Computed values

| formula | space group | system | theory | remark | result |
|---|---|---|---|---|---|
| clean TiN(100) surface | - | tetrakis(dimethylamido)hafnium adsorbed on a full inhibitor layer of butylphosphonic acid (bound by BuPO3H2 → PC4H10O3* + ½ H2; 5.6 per nm²), 1.78 nm² slab cell, gas phase at 10 Pa | transition-state theory on optB88-vdW//r2SCAN+rVV10 | not checked against measurements; its electronic state is in doubt; with estimated vibrations | log10 of the equilibrium fractional coverage by the intact molecule at 250 °C, ignoring reactions -9.0 |
| normal Ge-Ge bond near the interface between nitrided GeO2 and Ge(001) | - | 1.1 Å into the Ge from interface 2, total charge +1, reaction: Ge-H-Ge → Ge-Ge + H on a nearby anion | r2SCAN + harmonic transition-state theory | one path at one site in one model; only H's modes are counted; no tunnelling; not checked against measurements | kH/kD for the forward reaction at 125 °C 1.6; kH/kD for the forward reaction at 400 °C 1.5 |
| gas-phase reaction HfCl3(OMe) → HfHCl3 + HCHO | - | - | CCSD(T)//PBE0-D3(BJ) | not checked against measurements | reaction enthalpy ΔHr at T = 298 K 295.4 kJ/mol |
| the first transition state in the aqueous cleavage of the Si-O bond of Si(CH3)(OH)2-OSiH3 (a cluster model of a low-k organosilicate) by HF with HCl | - | 3 further explicit waters, etchant at 1 mol/L, its parts already together, associative path; at this point: Si-F forms and 2 H transfers | ωB97M-V/SMD//B3LYP-D4 | - | Wiberg bond order (WBO) of the silicon–oxygen bond to the leaving group 0.74; IAO charge on the central Si atom 1.81 e; intrinsic atomic orbital (IAO) charge of the departing oxygen -1.01 e; Wiberg index for the partially formed Si-F bond 0.21 |
| a-InGaZnO4 (cooling rate 3 K/ps) | - | O atom (bonded to 1 In, 2 Ga and 1 Zn; 3.79 Å from the defect) at an O vacancy holding one H (charge -1; as H on metal; the missing O was bonded to 2 Ga and 2 Zn; nearest metals Zn at 1.3 Å, Zn at 1.6 Å, Ga at 2.3 Å, In at 2.8 Å and Ga at 3.2 Å) | HSE06 on r2SCAN geometries | such values missed their lab check; a learned potential made the glass; it may ionize in a larger cell; metals trap two of the electrons, and in HSE06 such forms are almost never as stable as charge +1; the sign means little, as η is near 1 | ¹⁷O quadrupolar coupling constant C_Q -3.20 MHz |
| the aqueous oxidation of the Ge-H bond of Ge(GeH3)2(OH)-H (a cluster model of germanium) by peracetic acid | - | 3 further explicit waters, etchant at 1 mol/L, one-step oxidation | PBE0-D3(BJ)/SMD//B3LYP-D4 | this method missed its lab check; B3LYP-D4 and ωB97M-V disagree, so the saddle may be misplaced; ωB97M-V's barriers for Ge and SiGe are far above those from measured etch rates | Gibbs free energy barrier at 25 °C (largest rise from the reactants or any preceding minimum) 85.2 kJ/mol; log₁₀(k_TST/s⁻¹) per bond (25 °C, [etchant] = 1 M) -2.1 |
| isolated neutral F–In atom pair | - | lowest-energy spin-unrestricted solution found | scalar-relativistic r2SCAN | - | S² expectation value at an internuclear distance of 1.1 Å 0.00; S² expectation value at an internuclear distance of 1.2 Å 0.00; S² expectation value at an internuclear distance of 1.3 Å 0.00; S² expectation value at an internuclear distance of 1.4 Å 0.00; S² expectation value at an internuclear distance of 1.5 Å 0.00; S² expectation value at an internuclear distance of 1.6 Å 0.00 |
| Mo3Si | Pm-3n | oxygen interstitial (O_{i}), p(H2O) = p(H2) = 1 bar, assuming no compound formation | PBEsol on rescaled r2SCAN geometries | not checked against measurements | log₁₀ ceq (dissolved O atoms per host atom, T = 100 °C) -42.5; log₁₀ ceq (dissolved O atoms per host atom, T = 400 °C) -24.4; log₁₀ ceq (dissolved O atoms per host atom, T = 800 °C) -15.8 |
| clean (110) surface of molybdenum | - | surface Mo atom (bonded to 10 Mo, and to C and S of the adsorbate; 0.1 Å above the adsorbate-free surface's top heavy atom) beside reacted COS (split into CO (on Mo) and S (on Mo)), coverage 0.89 × 10¹⁴ cm⁻² | PBEsol ΔSCF on r2SCAN+rVV10 geometries | its lab check passed, but had no case like this; other products may be lower | binding energy Eb of the molybdenum 3d5/2 level with respect to the Fermi energy after calibration to one experimental line 227.87 eV; Mo 3d5/2 CLS relative to the substrate component -0.03 eV |
| amorphous Si3N4 with 4.3 NH2 and 4.3 NH per nm² | - | reaction [C2F3O2]* + HfCl4 → Cl* + [C2F3O2]HfCl3 at a full inhibitor layer of CF3COOH (bound by CF3COOH + NH2* → C2O2F3* + NH3; 3.4 per nm²), less one molecule per cell,, 1.16 nm² cell, gas at 10 Pa | transition-state theory on HSE06-D3(BJ)//r2SCAN+rVV10 | not checked against measurements; its edge-sharing tetrahedra may be unusually reactive; one patch of a glass that a learned potential made; the slab has a lower form; with estimated vibrations | log10(k/s⁻¹) from the adsorbed state at 250 °C -6.4 |
| Si | Fd-3m | ordered alloy with Ge on 1 of 16 Si sites, neutral Si15Ge supercell, space group F-43m, (111)[11-2] shear, all other stress components relaxed | r2SCAN meta-GGA | on a k-mesh that may miss the band edges | theoretical E_LUMO − E_HOMO (shear strain = 17.5%, zero if carrier-doped by the guest) 0.00 eV; theoretical E_LUMO − E_HOMO (shear strain = 21%, zero if carrier-doped by the guest) 0.00 eV; theoretical E_LUMO − E_HOMO (shear strain = 24.5%, zero if carrier-doped by the guest) 0.00 eV; theoretical E_LUMO − E_HOMO (shear strain = 28%, zero if carrier-doped by the guest) 0.00 eV; theoretical E_LUMO − E_HOMO (shear strain = 31.5%, zero if carrier-doped by the guest) 0.00 eV; theoretical E_LUMO − E_HOMO (shear strain = 33.2%, zero if carrier-doped by the guest) 0.00 eV |
| cubic Laves phase NaAu2 | - | crystal structure from r2SCAN | HSE06 + Boltzmann transport with a constant mean free path | not checked against measurements | transverse orbital magnetoresistance Δρ/ρ at Bλ = 100 T nm (averaged over three axes) 1.2 %; transverse orbital magnetoresistance Δρ/ρ at Bλ = 1000 T nm (averaged over three axes) 41 %; ordinary (orbital) longitudinal magnetoresistance averaged over three axes at a field–mean-free-path product of 100 T nm 0.50 %; ordinary (orbital) longitudinal magnetoresistance averaged over three axes at a field–mean-free-path product of 1000 T nm 26 % |
| the gas-phase reaction AlH2(OMe) → AlH3 + HCHO | - | - | ωB97M-V//PBE0-D3(BJ) | not checked against measurements | reaction enthalpy ΔHr at T = 298 K 223.3 kJ/mol; reaction Gibbs energy, ΔrG, at T = 298 K and p = 1 bar 184 kJ/mol; reaction Gibbs energy, ΔrG, at T = 500 K and p = 1 bar 157 kJ/mol; reaction Gibbs energy, ΔrG, at T = 700 K and p = 1 bar 131 kJ/mol |
| BPSG oxide with atomic ratios B/Si = 3/14 and P/Si = 2/14 (simulation cell Si28B6P4O75) | - | one CH4 molecule, saddle point at one cell's bottleneck, ring of 4 Si + 1 B + 2 P + 7 O, center 1.94 Å from the closest atom of the pristine glass, closest contact d(H–O) = 2.14 Å | r2SCAN+rVV10 | the glass is a bond-switching model | 7th highest harmonic frequency of the guest (host atoms fixed) 1390 1/cm; 8th highest harmonic frequency of the guest (host atoms fixed) 1350 1/cm; 9th highest harmonic frequency of the guest (host atoms fixed) 1330 1/cm; 10th highest harmonic frequency of the guest (host atoms fixed) 640 1/cm; 11th highest harmonic frequency of the guest (host atoms fixed) 490 1/cm; 12th highest harmonic frequency of the guest (host atoms fixed) 410 1/cm |
| the gas-phase ion-pair formation e⁻ + CoCl2(C2H4) → CoCl(C2H4)⁺ + Cl⁻ + e⁻ | - | - | PBE0-D3(BJ)//ωB97X-D3(BJ) | not checked against measurements | thermochemical threshold at 0 K 7.63 eV |
| sinoite (Si2N2O) | - | vacant oxygen site paired with nitrogen-site carbon (Va_{O}–C_{N}), charge +2, spin 1/2, about C1 symmetry, nucleus: Si with 1 O at 1.62 Å, 2 N at 1.71 to 1.75 Å and 1 C at 1.80 Å, 1.8 Å from the atom with the most spin | r2SCAN on HSE06 geometries | - | spin-up minus spin-down electron count in the atom's Voronoi cell 0.012 electrons |